Computed values

N at an interstitial site in 4H-silicon carbide (4H host, defect charge -1) was studied in r2SCAN meta-GGA, where its on-site force constant of N along the softest direction equals 6.6 eV/Å², its on-site force constant of N along the intermediate principal axis equals 22.7 eV/Å² and its maximum principal value of the onsite force-constant tensor Φ$_{ii}$ of the nitrogen atom equals 60.4 eV/Å².
Within r2SCAN on HSE06 geometries, the complex formed by Sc on the Al site and B on the Al site in aluminum nitride (AlN) (charge +1, spin 1/2, about Cs symmetry, nucleus: Al with 4 N at 1.88 to 1.90 Å, 4.61 Å from the atom with the most spin, mean of 2 alike) is found to have a quadrupole coupling constant C$_Q$(²⁷Al) of -1.57 MHz and a spin density integrated over the atom's Voronoi cell of 0.004 electrons.
Within r2SCAN meta-GGA, an O atom (bonded to 3 In and 1 Ga; 3.88 Å from the defect) at an O vacancy (charge +2; the missing O was bonded to 3 In and 1 Ga; nearest metals In at 2.0 Å, In at 2.0 Å, Ga at 2.2 Å, In at 2.6 Å and Ga at 3.7 Å) in a-InGaO (In:Ga = 3:1) (remark: not checked against measurements; a learned potential made the glass; without the cell's charged background, about 0.2 eV higher per unit of positive charge; with the core hole its sign may differ) is found to have an initial-state O 1s core-level binding energy shift relative to the O average in the defect-free film of 0.81 eV and an initial-state chemical shift of the O 1s XPS binding energy from the same atom's defect-free value of -0.15 eV.
Within DD-PBE0 on HSE06 geometries, the complex formed by W on the Hf site and Sn on the Hf site in monoclinic hafnia (charge -1, spin 1/2, about C1 symmetry, nucleus: Sn with 6 O at 2.06 to 2.39 Å, part of the defect, 3.43 Å from the atom with the most spin) (remark: this charge is never the stable one; may be spin-contaminated) is found to have a spin density integrated over the atom's Voronoi cell of -0.374 electrons.
Ni-site Ag in amorphous Ni$_{50}$Zr$_{50}$ (site average) was studied in RPBE on r2SCAN geometries (remark: the same calculation in r2SCAN missed its lab check; a learned potential made the glass; only 1 site gave a value; sites were chosen for an easy hop of the host's atom), where its E$_a$(vacancy hop) − E$_a$(Ni self-hop), from barrier difference minus vacancy binding equals -0.20 eV.
O diffusion along the coherent interface of Ir(111) with Ru(0001) (CSL-type match of 1:1 surface cells, in-plane rotation 0°, Ru strain 0.5% and 0.5%) was studied in r2SCAN meta-GGA (remark: this method missed its lab check; an idealized interface), where its activation enthalpy of diffusion in the [-101] direction, including any defect formation enthalpy equals 1.68 eV, its activation enthalpy of diffusion in the [1-21] direction, including any defect formation enthalpy equals 1.68 eV, its minimum activation energy over directions, referenced to bulk diffusion equals -1.19 eV and its activation energy of the triple product sδD_gb minus that of bulk diffusion (easiest direction) equals -1.90 eV.
An O atom (neighbours Ga at 1.83 Å (which has 4 O), Ga at 2.04 Å (5 O), Ga at 2.06 Å (5 O), Ga at 2.10 Å (5 O)) in a-InGaO (In:Ga = 1:2) (defect-free quenched configuration #8, spectral broadening 1 eV, measured ZnO peak used as the energy calibration standard) was studied in r2SCAN with half a core hole (remark: such values missed their lab check; a learned potential made the glass), where its onset energy of the oxygen K-edge NEXAFS spectrum at the 0.25 Mb level equals 533.04 eV, its spectral centroid E$_c$ of the oxygen K-edge absorption in the range 528 to 548 eV equals 539.48 eV, its energy of the 1st of 2 peaks in the oxygen K-edge X-ray absorption spectrum equals 535.9 eV and its energy of the 2nd of 2 peaks in the O K-edge XANES equals 539.2 eV.
AlP (F-43m) with O on 6.25% of the P sites (1.5×10²¹ cm⁻³) (periodic array of neutral dopants, at the undoped r2SCAN lattice, site symmetry 3m, no spin-orbit coupling) was studied in TASK on r2SCAN geometries (remark: not checked against measurements), where its supercell magnetic moment per dopant atom equals 1 μB, its μ(O) equals 0.05 μB and its magnetic moment on the nearest neighbors of O equals 0.22 μB.
An O atom (bonded to 3 In and 1 Ga; 3.84 Å from the defect) at an O vacancy (charge 0; the missing O was bonded to 2 Ga and 1 Zn; nearest metals Ga at 1.5 Å, Ga at 1.7 Å, Zn at 2.1 Å, Ga at 3.2 Å and In at 3.5 Å) in amorphous In-Ga-Zn-O (In:Ga:Zn = 10:1:1) was studied in r2SCAN meta-GGA (remark: not checked against measurements; a learned potential made the glass; it may ionize in a larger cell; with the core hole its sign may differ), where its initial-state O 1s core-level binding energy shift relative to the O average in the defect-free film equals 0.09 eV and its initial-state chemical shift of the O 1s XPS binding energy from the same atom's defect-free value equals -0.04 eV.
Within r2SCAN+rVV10, the reaction Si-O + HCl → Si-Cl + H-O of one molecule with one Si-O bond in a-Hf$_2$Si$_2$O$_5$N$_2$ (one bond chosen for a low TS, 1.61 Å long, coordination 3 O + 1 N at the attacked Si and 2 Si at the leaving O, angle at that O 176°) (remark: barely checked against measurements; a learned potential made the glass; probably about 0.2 eV too low, to judge by coupled cluster on molecules; the search is unsure in glasses with a metal; includes the molecule's move from another atom, where it may react more easily; the attacked bond doesn't fully break; a higher saddle may lie on the way) is found to have an activation energy E$_a$ from the lowest-energy pre-reaction state at the bond of 0.78 eV.
Within r2SCAN meta-GGA, Ga at the Cu/α-Al$_2$O$_3$ coincidence phase boundary, (111) plane of Cu against the Al-terminated (0001) plane of α-Al$_2$O$_3$ (optimal segregation site, A = 0.72 nm² per solute, coincidence lattice of 13:4 surface meshes, azimuthal rotation 13.9°, Al$_2$O$_3$ strained by -4.2% and -4.2%) (remark: an idealized interface, with no sites tried inside the Al2O3) is found to have a nearest O neighbour distance from the Ga solute of 1.94 Å, a nearest Cu neighbour distance from the Ga solute of 2.28 Å, a net atomic charge of the Ga solute (Bader) of 1.07 e and a V$_{Voronoi}$ of the Ga solute of 11.4 Å³.
Within HSE06 ΔSCF on r2SCAN+rVV10 geometries, a Zn atom (in C2H5Zn; bonded to C, and to P of the surface) of the adsorbed product of the step ZnEt2 → ZnEt* + Et* on bare InP(110) surface (coverage 0.68 × 10¹⁴ cm⁻²) (remark: its lab check passed, but had no case like this; its calibration, in a metal, may not carry over; the product may have lower forms) is found to have a Zn 2p3/2 binding energy (referenced to the vacuum level of the adsorbate-free surface, calibrated to one measured line) of 1027.52 eV.